DFT-HSE06 run on Mg3CdTe4 (P-43m, no. 215), arsenic interstitial, ordered alloy (remark: a lower state may be missing; the guest may have taken a host atom's site; a further charge may be stable; this method missed its lab check) finished: highest stable charge = 3 e
HSE06 ΔSCF on r2SCAN+rVV10 geometries run on bare m-ZrO2(-111) surface, C atom (bonded to 3 H and Si; one of 3 alike) of intact adsorbed SiHMe3, surface coverage 0.75 nm⁻² (remark: its lab check passed, but had no case like this; at best metastable, as a reacted form is lower) finished: core-level C 1s binding energy (from the vacuum level of the adsorbate-free surface, calibrated to one measured line) = 289.73 eV